Computed values

Cd4HgO5 (I4/m), (001) surface, 4.7 Å film by HSE06 -> E_vac − E_VBM 5.5 eV